Relaxed structures from a DFT study of interstitial H near the interface of amorphous Al2O3 on monolayer MoS2

They can include metastable forms and reference structures, such as a clean host or a free molecule. Learned potentials proposed many of the starting structures, and made any amorphous part.

A periodic cell (Al60H9Mo16O94S32, charge +1), relaxed in HSE06+D3(BJ):
211
Lattice="12.6898 0 0 0 10.9897 0 0 0 19.6064" pbc="T T T"
S 0.44 1.743 1.637
S 3.645 1.731 1.571
S 6.814 1.731 1.573
S 9.983 1.73 1.58
S 2.045 4.48 1.583
S 5.229 4.476 1.571
S 8.399 4.479 1.571
S 11.575 4.481 1.568
S 0.469 7.228 1.56
S 3.649 7.219 1.568
S 6.814 7.226 1.579
S 9.976 7.234 1.572
S 2.067 9.968 1.587
S 5.234 9.972 1.573
S 8.398 9.971 1.577
S 11.54 9.971 1.591
Mo 2.06 0.823 3.111
Mo 5.226 0.816 3.11
Mo 8.394 0.813 3.112
Mo 11.558 0.806 3.13
Mo 0.461 3.582 3.136
Mo 3.641 3.561 3.11
Mo 6.815 3.562 3.113
Mo 9.989 3.573 3.11
Mo 2.057 6.317 3.105
Mo 5.227 6.304 3.112
Mo 8.4 6.306 3.111
Mo 11.572 6.316 3.097
Mo 3.656 9.044 3.108
Mo 0.453 9.052 3.103
Mo 6.817 9.059 3.116
Mo 9.976 9.058 3.126
S 3.644 1.729 4.642
S 9.979 1.742 4.643
S 5.226 4.472 4.649
S 11.563 4.51 4.642
S 0.466 7.226 4.642
S 9.989 7.221 4.646
S 2.05 9.957 4.609
S 0.466 1.734 4.66
S 6.809 1.732 4.652
S 2.061 4.494 4.654
S 8.401 4.476 4.653
S 3.643 7.219 4.651
S 6.813 7.223 4.65
S 5.228 9.974 4.651
S 8.394 9.976 4.663
S 11.569 9.963 4.662
H 1.948 10.663 6.622
H 8.327 7.018 6.79
H 8.855 1.704 6.972
O 11.402 3.468 7.301
H 3.189 2.288 7.363
O 2.228 2.61 7.396
O 2.205 10.899 7.521
O 11.649 6.494 7.737
O 8.518 6.886 7.725
O 10.55 9.086 7.713
O 12.283 0.626 7.838
O 9.343 1.569 7.783
O 4.713 2.06 7.815
O 0.712 8.857 7.9
O 6.652 4.568 7.99
Al 11.109 1.977 8.06
O 3.889 4.818 8.07
O 1.079 5.312 8.076
Al 12.023 4.792 8.185
Al 10.241 7.483 8.214
Al 1.26 1.325 8.28
Al 0.725 7.098 8.319
O 2.715 7.571 8.33
Al 11.975 9.855 8.258
Al 5.273 3.622 8.412
Al 2.265 4.082 8.423
O 4.565 9.932 8.402
Al 2.449 9.357 8.487
Al 7.115 6.079 8.6
O 5.619 7.155 8.565
Al 5.181 0.629 8.704
Al 3.968 6.435 8.759
O 6.838 1.117 9.161
O 0.48 2.742 9.267
Al 5.508 8.754 9.332
Al 8.589 1.438 9.423
O 2.273 1.095 9.723
O 10.685 1.921 9.802
O 11.576 4.701 9.907
O 10.101 7.124 9.911
O 0.194 7.265 10.025
O 2.702 3.793 10.106
O 12.019 9.931 10.054
O 5.308 3.453 10.219
O 6.846 9.373 10.236
O 9.314 10.988 10.168
O 7.566 6.173 10.31
O 2.126 9.634 10.254
O 4.837 0.574 10.503
O 3.73 6.178 10.521
Al 1.691 2.489 10.647
O 8.029 2.576 10.674
Al 11.818 3.05 10.687
Al 11.07 0.268 10.79
Al 11.513 6.282 10.753
O 4.617 8.606 10.839
Al 3.115 0.136 10.937
Al 6.224 1.937 10.864
Al 0.533 8.802 10.914
Al 4.026 4.477 11.108
Al 8.186 10.079 11.094
Al 8.924 7.083 11.303
O 12.488 1.185 11.407
Al 3.388 7.607 11.582
Al 5.607 9.968 11.709
O 0.575 3.304 11.841
Al 6.811 5.593 11.777
O 9.132 8.784 11.798
O 7.036 0.193 11.991
O 2.564 1.664 12.137
Al 8.854 3.11 12.094
O 10.592 3.418 12.062
O 10.199 6.136 12.114
O 1.726 7.919 12.122
O 12.542 5.691 12.283
O 12.029 8.414 12.346
O 5.295 4.991 12.361
O 3.888 10.339 12.398
O 10.556 10.801 12.508
O 5.855 2.297 12.634
O 2.902 4.36 12.624
O 7.696 4.307 12.678
O 7.722 6.774 12.726
Al 0.698 1.606 12.881
Al 10.494 9.085 12.962
Al 1.025 4.454 13.114
Al 10.965 4.856 13.08
Al 0.443 7.16 13.134
O 8.796 1.801 13.241
O 4.016 7.187 13.227
O 6.222 9.049 13.152
Al 7.063 1.251 13.605
Al 3.193 2.708 13.626
O 1.367 0.048 13.715
Al 10.309 1.046 13.709
Al 6.051 3.816 13.712
Al 3.107 10.82 13.831
Al 3.458 5.623 13.903
Al 8.154 5.659 14.02
O 11.99 1.549 14.115
O 1.594 5.894 14.115
Al 4.923 8.41 14.115
O 1.473 2.866 14.153
O 12.2 4.345 14.334
O 9.644 4.696 14.3
O 9.486 8.653 14.433
O 4.309 3.893 14.541
O 3.745 1.269 14.614
O 12.088 7.145 14.696
Al 7.5 9.158 14.711
O 6.834 2.623 14.836
O 6.605 5.226 14.815
O 6.948 10.914 14.796
O 3.679 9.506 14.894
O 11.728 9.768 14.98
Al 0.267 10.969 15.075
O 9.791 0.431 15.226
Al 12.589 2.823 15.395
O 6.054 8.227 15.448
O 3.762 6.026 15.641
O 8.546 6.559 15.622
Al 0.036 5.629 15.681
Al 10.212 7.131 15.677
Al 9.891 4.331 16.04
Al 12.557 8.399 16.006
Al 10.062 9.788 16.008
O 1.202 9.611 16.145
O 0.538 1.29 16.26
Al 4.123 1.391 16.35
O 10.794 2.819 16.271
Al 4.193 4.424 16.316
O 10.998 5.65 16.39
O 8.263 9.61 16.39
O 0.662 4.111 16.516
Al 7.21 5.646 16.46
Al 2.92 9.53 16.473
Al 7.103 0.005 16.625
Al 7.054 2.717 16.565
O 0.991 6.969 16.63
Al 9.885 1.368 16.696
O 3.326 2.904 16.752
O 8.266 4.159 16.782
O 10.905 8.325 16.764
O 5.77 1.326 16.884
Al 2.702 6.647 16.935
O 8.187 1.439 17.136
O 5.777 4.073 17.135
Al 5.59 8.067 17.132
O 3.059 0.177 17.184
O 3.675 8.141 17.285
O 10.573 10.959 17.502
Al 1.98 3.72 17.564
O 6.323 6.605 17.606
Al 1.41 0.755 17.667
O 5.977 9.762 17.659
O 2.98 5.135 17.798
H 5.753 4.342 18.063
H 11.354 10.813 18.062
H 5.504 10.167 18.39
O 1.574 2.326 18.579
O 0.382 10.777 18.636
H 0.673 10.118 19.263
H 1.033 2.319 19.389

A periodic cell (Al60H9Mo16O94S32, net moment 1 μB), relaxed in HSE06+D3(BJ):
211
Lattice="12.6898 0 0 0 10.9897 0 0 0 19.6064" pbc="T T T"
H 9.877 6.155 0.385
S 9.878 7.118 1.364
S 5.12 4.492 1.544
S 8.286 4.464 1.538
S 11.491 4.465 1.542
S 3.549 7.242 1.538
S 0.389 7.257 1.517
S 6.694 7.258 1.536
S 6.711 1.749 1.557
S 9.885 1.744 1.577
S 0.35 1.765 1.619
S 3.548 1.756 1.557
S 1.95 4.491 1.57
S 1.975 9.995 1.568
S 5.135 9.998 1.551
S 8.31 10.003 1.579
S 11.432 10.005 1.591
Mo 8.293 6.315 3.034
Mo 11.48 6.323 3.025
Mo 1.964 0.847 3.097
Mo 5.128 0.838 3.094
Mo 8.284 0.846 3.111
Mo 11.473 0.841 3.129
Mo 0.37 3.6 3.125
Mo 3.543 3.586 3.097
Mo 6.704 3.582 3.09
Mo 9.888 3.592 3.09
Mo 1.959 6.336 3.074
Mo 5.126 6.324 3.08
Mo 0.357 9.073 3.072
Mo 3.558 9.066 3.085
Mo 6.716 9.079 3.089
Mo 9.877 9.152 3.183
S 3.55 1.751 4.627
S 6.698 1.765 4.643
S 9.876 1.775 4.637
S 1.964 4.524 4.64
S 5.127 4.503 4.631
S 8.297 4.518 4.614
S 11.462 4.55 4.61
S 0.356 7.241 4.593
S 3.544 7.238 4.622
S 6.725 7.235 4.603
S 9.888 7.241 4.563
S 1.951 9.972 4.582
S 5.129 9.99 4.629
S 0.381 1.765 4.655
S 8.262 10.02 4.679
S 11.505 10.008 4.674
H 1.99 10.608 6.596
H 8.383 6.909 6.763
H 9.078 1.92 7.052
H 3.233 2.301 7.331
O 11.423 3.483 7.321
O 2.268 2.604 7.371
O 2.294 10.87 7.473
O 11.681 6.546 7.693
O 8.545 6.855 7.711
O 10.585 9.108 7.663
O 12.372 0.616 7.838
O 4.742 2.016 7.786
O 9.48 1.62 7.868
O 0.776 8.863 7.867
O 6.649 4.545 8.008
O 3.87 4.764 8.118
Al 12.037 4.859 8.119
O 1.1 5.315 8.067
Al 1.36 1.285 8.238
Al 11.275 2.007 8.167
Al 10.263 7.516 8.187
Al 12.025 9.845 8.226
Al 0.792 7.113 8.306
O 2.75 7.548 8.325
Al 5.266 3.583 8.41
O 4.572 9.874 8.434
Al 2.219 4.026 8.485
Al 2.532 9.347 8.481
Al 7.139 6.054 8.607
O 5.632 7.115 8.589
Al 5.181 0.591 8.7
Al 3.977 6.39 8.776
O 6.851 1.056 9.13
O 0.524 2.742 9.212
Al 8.572 1.382 9.398
Al 5.538 8.708 9.374
O 2.377 1.078 9.675
O 11.598 4.8 9.849
O 10.893 1.907 9.924
O 10.129 7.186 9.89
O 0.256 7.286 10.005
O 12.051 9.886 10.01
O 9.385 0.018 10.162
O 5.281 3.367 10.2
O 2.655 3.731 10.166
O 6.9 9.333 10.241
O 2.181 9.628 10.243
O 7.62 6.17 10.306
O 4.882 0.52 10.506
O 3.725 6.138 10.531
O 8.052 2.555 10.629
Al 1.638 2.36 10.658
Al 11.815 3.245 10.671
Al 11.551 6.371 10.742
Al 11.243 0.27 10.805
Al 6.237 1.903 10.855
O 4.666 8.548 10.893
Al 0.599 8.82 10.905
Al 3.151 0.118 10.951
Al 4.021 4.427 11.11
Al 8.251 10.08 11.076
Al 8.961 7.118 11.306
O 0.164 0.929 11.384
Al 3.44 7.536 11.636
Al 5.655 9.94 11.734
O 0.524 3.234 11.835
Al 6.865 5.588 11.778
O 9.189 8.81 11.822
O 7.086 0.162 11.983
O 10.588 3.51 12.016
O 2.633 1.648 12.147
Al 8.874 3.104 12.054
O 10.266 6.207 12.091
O 1.78 7.906 12.13
O 12.589 5.681 12.242
O 5.347 4.948 12.283
O 12.078 8.404 12.313
O 3.934 10.33 12.421
O 10.666 10.811 12.487
O 5.912 2.263 12.613
O 2.898 4.366 12.64
O 7.741 4.297 12.665
O 7.77 6.773 12.724
Al 0.774 1.531 12.91
Al 10.569 9.095 12.998
Al 1.027 4.418 13.091
Al 10.979 4.916 13.074
Al 0.478 7.148 13.12
O 8.859 1.785 13.188
O 6.238 9.012 13.169
O 4.032 7.121 13.315
Al 7.122 1.235 13.6
Al 3.223 2.696 13.614
Al 10.353 1.031 13.695
Al 6.117 3.796 13.672
O 1.435 0.023 13.78
Al 3.17 10.823 13.863
Al 3.41 5.581 14.002
O 12.027 1.537 14.076
O 1.498 2.845 14.131
Al 8.148 5.702 14.08
O 1.578 5.869 14.128
Al 4.936 8.397 14.144
O 12.209 4.333 14.297
O 9.674 4.776 14.288
O 9.497 8.64 14.44
O 4.369 3.865 14.467
O 3.762 1.287 14.652
O 12.104 7.134 14.653
Al 7.516 9.134 14.731
O 6.913 2.602 14.802
O 6.595 5.231 14.783
O 6.98 10.893 14.777
O 3.692 9.496 14.918
O 11.742 9.742 14.916
Al 0.293 10.933 15.096
O 9.805 0.416 15.196
Al 12.617 2.817 15.374
O 6.057 8.233 15.47
Al 0.083 5.628 15.648
O 8.514 6.547 15.681
Al 10.178 7.11 15.71
O 3.667 5.84 15.797
Al 9.944 4.331 16.01
Al 12.565 8.366 15.978
Al 10.064 9.78 15.998
O 0.535 1.282 16.247
O 10.83 2.801 16.215
Al 4.463 4.315 16.225
O 1.184 9.609 16.176
Al 4.116 1.424 16.398
O 11.04 5.653 16.385
O 8.276 9.61 16.396
O 0.707 4.101 16.463
Al 2.912 9.516 16.492
Al 7.104 0.009 16.614
Al 7.061 2.74 16.563
Al 7.137 5.495 16.558
O 0.993 6.988 16.594
Al 9.883 1.376 16.661
O 10.918 8.324 16.748
O 3.397 3.003 16.807
O 8.376 4.12 16.762
O 5.771 1.301 16.86
O 5.949 4.076 17.026
O 8.193 1.426 17.119
Al 2.665 6.602 17.087
O 3.04 0.19 17.192
Al 5.612 8.061 17.158
O 3.673 8.123 17.291
O 10.595 10.967 17.461
Al 2.007 3.815 17.595
O 6.375 6.64 17.639
Al 1.394 0.784 17.671
O 5.989 9.765 17.67
H 11.368 10.835 18.036
O 2.643 5.284 18.187
H 5.501 10.191 18.378
O 1.57 2.359 18.549
O 0.352 10.827 18.652
H 0.632 10.122 19.231
H 1.032 2.37 19.357

A periodic cell (Al60H9Mo16O94S32, charge -1), relaxed in HSE06+D3(BJ):
211
Lattice="12.6898 0 0 0 10.9897 0 0 0 19.6064" pbc="T T T"
S 0.614 1.605 1.638
S 3.818 1.599 1.564
S 6.997 1.601 1.586
S 10.152 1.604 1.613
S 2.223 4.337 1.587
S 5.406 4.34 1.575
S 8.58 4.345 1.587
S 11.75 4.346 1.583
S 0.641 7.087 1.554
S 3.828 7.081 1.559
S 6.996 7.089 1.581
S 10.161 7.105 1.596
S 2.239 9.831 1.56
S 5.412 9.839 1.57
S 8.581 9.846 1.592
S 11.715 9.839 1.593
Mo 2.236 0.678 3.101
Mo 5.401 0.682 3.109
Mo 8.569 0.683 3.139
Mo 11.734 0.673 3.14
Mo 0.643 3.445 3.144
Mo 3.816 3.426 3.114
Mo 6.989 3.43 3.125
Mo 10.166 3.44 3.134
Mo 2.235 6.18 3.099
Mo 5.403 6.168 3.113
Mo 8.58 6.176 3.122
Mo 11.753 6.183 3.112
Mo 0.634 8.919 3.088
Mo 3.828 8.911 3.098
Mo 6.993 8.926 3.117
Mo 10.157 8.927 3.143
S 3.814 1.588 4.637
S 0.654 7.098 4.639
S 3.816 7.087 4.644
S 2.226 9.813 4.592
S 5.398 9.839 4.646
S 0.648 1.591 4.66
S 6.974 1.599 4.665
S 10.158 1.604 4.672
S 5.396 4.341 4.656
S 8.575 4.346 4.669
S 2.241 4.366 4.655
S 11.753 4.376 4.652
S 6.986 7.092 4.651
S 10.168 7.089 4.662
S 8.565 9.839 4.676
S 11.76 9.827 4.665
H 1.986 10.608 6.522
H 8.239 7.011 6.79
H 3.254 2.332 7.276
H 9.211 2.43 7.266
O 2.283 2.621 7.287
O 11.324 3.563 7.339
O 2.27 10.883 7.401
O 10.53 9.136 7.631
O 11.645 6.59 7.655
O 8.474 6.901 7.72
O 12.337 0.649 7.82
O 4.726 2.047 7.763
O 0.722 8.902 7.827
O 9.493 1.795 7.928
O 6.626 4.566 8.047
O 1.06 5.343 8.034
Al 1.359 1.303 8.144
O 3.826 4.777 8.099
Al 11.993 4.915 8.124
Al 10.216 7.543 8.158
Al 11.966 9.886 8.195
Al 11.369 2.115 8.266
Al 0.748 7.148 8.258
O 2.707 7.578 8.27
Al 5.226 3.61 8.411
Al 2.155 4.019 8.441
Al 2.476 9.374 8.435
O 4.537 9.918 8.384
Al 7.088 6.088 8.642
O 5.577 7.135 8.567
Al 5.142 0.626 8.694
Al 3.915 6.407 8.748
O 0.505 2.752 9.049
O 6.8 1.138 9.143
Al 5.478 8.739 9.326
Al 8.52 1.482 9.39
O 2.342 1.107 9.606
O 10.078 7.168 9.844
O 11.555 4.866 9.853
O 10.937 1.997 10.021
O 0.221 7.32 9.955
O 11.98 9.92 9.977
O 9.346 0.113 10.105
O 2.567 3.731 10.129
O 5.215 3.384 10.197
O 6.821 9.416 10.18
O 2.119 9.66 10.184
O 7.542 6.235 10.35
O 4.82 0.533 10.495
O 3.643 6.152 10.496
Al 1.517 2.348 10.594
O 8.022 2.591 10.683
Al 11.229 0.327 10.799
Al 11.641 3.409 10.81
Al 11.512 6.463 10.759
O 4.599 8.577 10.832
Al 3.061 0.151 10.917
Al 6.197 1.942 10.866
Al 0.542 8.855 10.862
Al 8.194 10.158 10.994
Al 3.95 4.435 11.081
O 0.211 0.888 11.339
Al 8.909 7.163 11.272
Al 3.376 7.567 11.584
O 9.164 8.866 11.63
Al 5.562 10.013 11.66
O 0.428 3.234 11.803
O 7.026 0.226 11.947
Al 6.824 5.657 11.857
O 2.564 1.649 12.113
Al 8.789 3.137 12.149
O 10.466 3.643 12.11
O 10.215 6.314 12.098
O 1.723 7.959 12.078
O 12.525 5.681 12.21
O 11.998 8.376 12.214
O 5.274 5.019 12.283
O 3.828 10.334 12.377
O 10.596 10.884 12.45
O 5.827 2.316 12.61
O 2.867 4.314 12.587
O 7.644 4.322 12.677
O 7.744 6.853 12.777
Al 0.725 1.538 12.886
Al 10.489 9.14 12.893
Al 0.965 4.425 13.078
Al 0.469 7.139 13.081
O 6.104 9.092 13.108
Al 10.893 5.077 13.155
O 3.972 7.151 13.249
O 8.794 1.796 13.292
Al 7.01 1.302 13.597
Al 3.176 2.72 13.567
Al 6.076 3.881 13.685
O 1.328 0.035 13.767
Al 10.27 0.995 13.778
Al 3.06 10.856 13.811
Al 3.395 5.586 13.935
O 11.944 1.548 14.017
O 1.605 5.871 13.995
O 1.426 2.855 14.095
Al 4.796 8.459 14.08
O 9.123 8.995 14.131
O 12.125 4.368 14.311
O 9.575 4.915 14.34
Al 8.132 5.955 14.253
O 4.316 3.907 14.457
O 3.698 1.306 14.592
O 12.14 7.048 14.569
Al 7.332 9.243 14.577
O 11.583 9.624 14.668
O 6.817 2.659 14.804
O 6.569 5.328 14.809
O 6.833 10.974 14.758
O 3.537 9.513 14.864
Al 0.11 10.879 15.017
Al 12.495 2.806 15.35
O 9.971 0.379 15.401
O 5.929 8.286 15.395
Al 12.59 5.618 15.705
O 3.581 5.878 15.749
Al 9.81 9.596 15.667
Al 12.373 8.29 15.833
O 8.434 6.622 15.931
Al 9.828 4.361 16.009
O 10.705 2.832 16.123
O 0.97 9.557 16.052
O 0.345 1.222 16.211
Al 4.34 4.35 16.228
Al 4.003 1.426 16.346
O 8.14 9.63 16.34
O 0.591 4.077 16.448
Al 2.696 9.517 16.415
Al 6.984 0.027 16.587
Al 6.958 2.76 16.56
Al 6.999 5.519 16.621
O 10.944 5.615 16.598
O 0.841 6.956 16.604
O 10.752 8.406 16.669
Al 9.835 1.431 16.799
O 3.287 3.005 16.752
O 8.265 4.13 16.789
O 5.653 1.321 16.852
O 5.832 4.09 17.023
Al 2.537 6.607 17.027
Al 9.804 6.948 17.043
O 2.886 0.194 17.076
O 8.088 1.425 17.075
Al 5.436 8.097 17.073
O 3.505 8.155 17.218
Al 1.252 0.768 17.633
Al 1.905 3.804 17.556
O 6.125 6.664 17.617
O 5.858 9.786 17.616
O 10.632 0.644 18.126
O 2.575 5.27 18.116
H 5.315 10.234 18.266
O 1.472 2.349 18.497
H 9.299 6.836 18.536
O 0.566 10.665 18.746
H 12.292 10.702 18.667
H 10.064 0.418 18.861
H 1.013 2.332 19.35

A periodic cell (Al60H8Mo16O94S32), relaxed in r2SCAN+rVV10:
210
Lattice="12.6898 0 0 0 10.9897 0 0 0 19.6064" pbc="T T T"
S 3.741 1.573 1.523
S 6.91 1.575 1.525
S 10.082 1.573 1.528
S 2.151 4.315 1.547
S 5.323 4.316 1.523
S 8.497 4.32 1.519
S 11.682 4.319 1.515
S 0.576 7.067 1.496
S 3.751 7.061 1.513
S 6.911 7.065 1.525
S 10.076 7.077 1.513
S 2.175 9.808 1.522
S 5.329 9.815 1.524
S 8.498 9.819 1.522
S 11.647 9.816 1.528
S 0.546 1.579 1.599
Mo 11.657 0.647 3.098
Mo 2.163 0.653 3.084
Mo 5.326 0.658 3.083
Mo 8.494 0.658 3.083
Mo 0.566 3.422 3.115
Mo 3.741 3.402 3.091
Mo 6.912 3.406 3.084
Mo 10.09 3.415 3.077
Mo 5.327 6.144 3.083
Mo 2.159 6.157 3.07
Mo 8.501 6.15 3.075
Mo 11.675 6.161 3.056
Mo 0.562 8.896 3.054
Mo 3.754 8.886 3.08
Mo 6.917 8.901 3.08
Mo 10.079 8.902 3.087
S 3.741 1.565 4.639
S 6.91 1.575 4.645
S 10.08 1.584 4.637
S 5.327 4.315 4.647
S 8.503 4.321 4.641
S 11.665 4.358 4.623
S 0.568 7.073 4.621
S 3.742 7.059 4.641
S 6.915 7.067 4.635
S 10.091 7.067 4.628
S 2.148 9.786 4.6
S 5.331 9.814 4.641
S 8.497 9.817 4.647
S 11.676 9.801 4.641
S 0.565 1.569 4.654
S 2.162 4.343 4.65
H 1.907 10.661 6.572
H 8.269 7.023 6.757
H 8.97 2.097 7.075
H 3.171 2.346 7.301
O 2.2 2.655 7.348
O 11.329 3.54 7.324
O 2.223 10.932 7.446
O 10.503 9.168 7.641
O 11.618 6.605 7.676
O 8.475 6.919 7.699
O 12.291 0.67 7.822
O 9.382 1.689 7.844
O 4.671 2.065 7.771
O 0.708 8.922 7.849
O 6.607 4.578 7.997
O 1.037 5.365 8.046
Al 11.179 2.05 8.146
O 3.816 4.813 8.095
Al 11.969 4.915 8.107
Al 1.288 1.341 8.22
Al 10.191 7.569 8.166
Al 11.951 9.896 8.207
Al 0.733 7.168 8.284
O 2.687 7.599 8.302
Al 5.21 3.63 8.394
O 4.49 9.92 8.424
Al 2.161 4.078 8.463
Al 2.475 9.404 8.457
Al 7.081 6.099 8.592
O 5.572 7.159 8.571
Al 5.107 0.638 8.689
Al 3.914 6.439 8.756
O 6.776 1.112 9.121
O 0.466 2.796 9.206
Al 8.493 1.443 9.385
Al 5.474 8.752 9.357
O 2.318 1.127 9.656
O 11.542 4.856 9.843
O 10.832 1.96 9.913
O 10.072 7.23 9.872
O 0.205 7.336 9.996
O 11.973 9.926 9.996
O 9.32 0.076 10.137
O 5.22 3.421 10.192
O 2.598 3.792 10.152
O 6.838 9.387 10.214
O 2.119 9.672 10.231
O 7.561 6.215 10.297
O 4.815 0.568 10.503
O 3.662 6.194 10.518
Al 1.59 2.417 10.644
O 7.984 2.607 10.633
Al 11.758 3.298 10.658
Al 11.497 6.425 10.738
Al 11.178 0.322 10.793
Al 3.082 0.167 10.949
Al 6.165 1.953 10.857
O 4.61 8.595 10.884
Al 0.536 8.876 10.899
Al 8.183 10.137 11.049
Al 3.962 4.486 11.107
Al 8.899 7.162 11.284
O 0.111 0.952 11.382
Al 3.377 7.59 11.634
Al 5.587 9.985 11.734
O 0.466 3.276 11.831
Al 6.809 5.641 11.778
O 9.124 8.859 11.777
O 7.022 0.216 11.978
O 10.534 3.556 12.02
O 2.58 1.703 12.132
Al 8.816 3.152 12.057
O 10.201 6.253 12.089
O 1.714 7.962 12.142
O 5.29 5 12.285
O 12.532 5.733 12.253
O 12.003 8.451 12.318
O 3.867 10.371 12.421
O 10.596 10.87 12.482
O 5.84 2.32 12.624
O 2.839 4.426 12.641
O 7.69 4.352 12.678
O 7.715 6.833 12.723
Al 0.725 1.569 12.906
Al 10.474 9.149 12.959
Al 0.971 4.461 13.094
Al 10.923 4.964 13.085
Al 0.408 7.204 13.14
O 8.799 1.836 13.205
O 6.176 9.064 13.172
O 3.974 7.168 13.316
Al 7.056 1.287 13.611
Al 3.186 2.742 13.611
Al 10.304 1.087 13.705
Al 6.064 3.86 13.689
O 1.39 0.065 13.785
Al 3.127 10.852 13.882
Al 3.348 5.637 14.02
O 11.983 1.583 14.082
O 1.457 2.885 14.136
Al 8.105 5.772 14.091
O 1.511 5.92 14.152
Al 4.889 8.43 14.162
O 12.157 4.368 14.31
O 9.63 4.831 14.317
O 9.393 8.775 14.404
O 4.317 3.929 14.48
O 3.728 1.332 14.647
O 12.015 7.164 14.686
Al 7.469 9.185 14.73
O 6.859 2.658 14.819
O 6.552 5.299 14.801
O 6.93 10.947 14.793
O 3.652 9.532 14.944
O 11.688 9.786 14.956
Al 0.257 10.964 15.113
O 9.798 0.477 15.233
Al 12.583 2.847 15.392
O 6.018 8.272 15.486
Al 0.05 5.657 15.669
O 8.481 6.623 15.694
O 3.615 5.91 15.814
Al 10.168 7.091 15.784
Al 9.905 4.348 16.038
Al 12.515 8.411 16.009
Al 9.991 9.803 15.953
O 10.793 2.826 16.249
Al 4.409 4.38 16.247
O 1.146 9.64 16.169
O 0.483 1.306 16.278
Al 4.07 1.479 16.399
O 11.014 5.653 16.443
O 8.223 9.667 16.428
O 0.675 4.134 16.477
Al 2.869 9.565 16.529
Al 7.04 0.058 16.634
Al 7.005 2.795 16.587
Al 7.095 5.555 16.582
O 0.938 7.028 16.617
Al 9.825 1.417 16.7
O 3.35 3.056 16.811
O 8.328 4.168 16.777
O 10.847 8.371 16.768
O 5.724 1.363 16.876
O 5.899 4.14 17.044
Al 2.617 6.661 17.121
O 3.012 0.245 17.189
O 8.139 1.474 17.157
Al 5.564 8.115 17.179
O 3.635 8.173 17.326
O 10.534 0.004 17.55
Al 1.968 3.858 17.622
Al 1.366 0.816 17.707
O 6.338 6.699 17.67
O 5.927 9.831 17.677
O 2.61 5.331 18.21
H 5.397 10.271 18.351
H 10.142 10.68 18.373
O 1.543 2.4 18.564
H 12.39 10.506 18.567
O 0.613 10.719 18.79
H 1.058 2.392 19.41
